DFT results

crystal	system	method	result
product complex for the gas-phase abstraction reaction WBr₅ + SiH₃ → WBr₄ + SiH₃Br	2S+1 = 3	ωB97X-D3(BJ)	entropy relative to the separated reactants at 298 K and 1 bar -146.3 J/(mol K); overall charge on the first reactant's atoms by Hirshfeld (stockholder) partitioning -0.16 e; net spin population on the first reactant fragment 1.99
product complex of the gas-phase protolysis Rh(CH2CHCH2)3 + HN(CH3)2 → Rh(CH2CHCH2)2(N(CH3)2) + CH3CHCH2	multiplicity = 1	ωB97X-D3(BJ)	entropy relative to the separated reactants at 298 K and 1 bar -181.0 J/(mol K); overall charge on the first reactant's atoms by Hirshfeld (stockholder) partitioning 0.25 e
intermediate of the gas-phase protolysis Ru(dmpd)2 + HCl → Ru(dmpd)Cl + Hdmpd	singlet, whose only reacting bonds are the old Ru-C and the new H-C; Hdmpd: 2,4-dimethyl-1,3-pentadiene, dmpd: 2,4-dimethylpentadienyl	ωB97X-D3(BJ)	entropy relative to the separated reactants at 298 K and 1 bar -136.7 J/(mol K); length of the extra ruthenium-hydrogen bond connecting the two reaction partners 1.91 Å; Mayer bond index of the additional Ru–H bond joining the two reactants 0.21; overall charge on the first reactant's atoms by Hirshfeld (stockholder) partitioning 0.56 e
the reactant complex of the gas-phase protolysis MoOCl4 + N2H4 → MoO(NH2NH)Cl3 + HCl	singlet	ωB97X-D3(BJ)	entropy relative to the separated reactants at 298 K and 1 bar -152.9 J/(mol K); overall charge on the first reactant's atoms by Hirshfeld (stockholder) partitioning -0.14 e
entrance-channel complex for gas-phase formation of WO(SiH$_2$Cl)Cl$_3$ from WOCl$_4$ and SiH$_2$ by insertion	multiplicity = 1	ωB97X-D3(BJ)	entropy relative to the separated reactants at 298 K and 1 bar -149.6 J/(mol K); length of the extra tungsten-hydrogen bond connecting the two reaction partners 2.07 Å; Mayer bond index of the additional W–H bond joining the two reactants 0.28; overall charge on the first reactant's atoms by Hirshfeld (stockholder) partitioning 0.11 e
the reactant complex of the gas-phase ligand exchange RhF6 + SiH2Cl2 → RhClF5 + SiH2ClF	quartet	ωB97X-D3(BJ)	entropy relative to the separated reactants at 298 K and 1 bar -119.5 J/(mol K); overall charge on the first reactant's atoms by Hirshfeld (stockholder) partitioning -0.33 e; net spin population on the first reactant fragment 2.00
reactant complex of the gas-phase oxidative addition Rh(MeCp) + SiH2Cl2 → Rh(SiH2Cl)(MeCp)Cl	triplet state	ωB97X-D3(BJ)	entropy relative to the separated reactants at 298 K and 1 bar -170.5 J/(mol K); length of the extra rhodium-hydrogen bond connecting the two reaction partners 1.61 Å; Mayer bond index of the additional Rh–H bond joining the two reactants 0.61; overall charge on the first reactant's atoms by Hirshfeld (stockholder) partitioning 0.20 e; net spin population on the first reactant fragment 1.82
product complex of the gas-phase protolysis NiCp2 + CH3OH → Ni(CH3O)Cp + CpH	triplet state	ωB97X-D3(BJ)	entropy relative to the separated reactants at 298 K and 1 bar -121.8 J/(mol K); overall charge on the first reactant's atoms by Hirshfeld (stockholder) partitioning 0.24 e; net spin population on the first reactant fragment 1.80
reactant complex of the gas-phase abstraction WH2Cp2 + Cl → WHCp2 + HCl	doublet spin state	ωB97X-D3(BJ)	entropy relative to the separated reactants at 298 K and 1 bar -109.5 J/(mol K); length of the extra tungsten-chlorine bond connecting the two reaction partners 2.99 Å; Mayer bond index of the additional W–Cl bond joining the two reactants 0.56; overall charge on the first reactant's atoms by Hirshfeld (stockholder) partitioning 0.48 e; net spin population on the first reactant fragment 0.78
ZnClI···AlClI$_2$ product complex formed by gas-phase ligand exchange between ZnCl$_2$ and AlI$_3$	multiplicity = 1	ωB97X-D3(BJ)	entropy relative to the separated reactants at 298 K and 1 bar -151.4 J/(mol K); length of the extra zinc-iodine bond connecting the two reaction partners 2.67 Å; Mayer bond index of the additional Zn–I bond joining the two reactants 0.61; length of the extra chlorine-aluminum bond connecting the two reaction partners 2.18 Å; Mayer bond index of the additional Cl–Al bond joining the two reactants 0.86; overall charge on the first reactant's atoms by Hirshfeld (stockholder) partitioning 0.10 e
the reactant complex of the gas-phase reaction Ru(C2H5)Cp(CO)2 + Si(OH)(OSiH3)3 → RuCp(OH)(CO)2 + Si(OSiH3)3(CH2CH3)	singlet; second reactant: a molecular model of a lone silanol; surface modeled: silica	ωB97X-D3(BJ)	entropy relative to the separated reactants at 298 K and 1 bar -202.7 J/(mol K); overall charge on the first reactant's atoms by Hirshfeld (stockholder) partitioning 0.04 e
SnH(CH$_3$)$_3$···AlH$_2$(CH$_3$) product complex formed by gas-phase ligand exchange between Sn(CH$_3$)$_4$ and AlH$_3$	multiplicity = 1	ωB97X-D3(BJ)	entropy relative to the separated reactants at 298 K and 1 bar -119.8 J/(mol K); length of the extra tin-aluminum bond connecting the two reaction partners 3.19 Å; Mayer bond index of the additional Sn–Al bond joining the two reactants 0.17; overall charge on the first reactant's atoms by Hirshfeld (stockholder) partitioning 0.10 e
intermediate in the gas-phase ligand metathesis CoCl$_2$ + AlH$_3$ → CoHCl + AlH$_2$Cl	quartet, with both the old and the new bonds	ωB97X-D3(BJ)	entropy relative to the separated reactants at 298 K and 1 bar -123.0 J/(mol K); length of the extra cobalt-aluminum bond connecting the two reaction partners 2.73 Å; Mayer bond index of the additional Co–Al bond joining the two reactants 0.26; overall charge on the first reactant's atoms by Hirshfeld (stockholder) partitioning 0.05 e; net spin population on the first reactant fragment 2.91
reactant complex of the gas-phase oxidative addition MoCp(CO)(NO) + SiH2Cl2 → Mo(SiH2Cl)CpCl(CO)(NO)	multiplicity = 1	ωB97X-D3(BJ) (ωB97X-V for some structures)	entropy relative to the separated reactants at 298 K and 1 bar -185.8 J/(mol K)
complex formed between Si(OCH$_3$)$_3$(CH$_2$CH$_2$CH$_3$) and HOSiH$_2$OSiH$_2$OH in the gas phase before they react to yield Si(OCH$_3$)$_2$(CH$_2$CH$_2$CH$_3$)(OSiH$_2$OSiH$_2$OH) and CH$_3$OH	singlet; path: proton relay through the neighboring OH; second reactant: a molecular model of a pair of neighbouring silanols; surface modeled: silica	ωB97X-D3(BJ)	entropy relative to the separated reactants at 298 K and 1 bar -190.6 J/(mol K); overall charge on the first reactant's atoms by Hirshfeld (stockholder) partitioning 0.20 e
intermediate in the gas-phase ligand metathesis RhCl(CO)$_2$ + Al(C$_2$H$_5$)$_3$ → Rh(C$_2$H$_5$)(CO)$_2$ + Al(C$_2$H$_5$)$_2$Cl	singlet state, old and new bonds both present	ωB97X-D3(BJ)	entropy relative to the separated reactants at 298 K and 1 bar -204.7 J/(mol K); length of the extra rhodium-aluminum bond connecting the two reaction partners 2.65 Å; Mayer bond index of the additional Rh–Al bond joining the two reactants 0.21; overall charge on the first reactant's atoms by Hirshfeld (stockholder) partitioning 0.08 e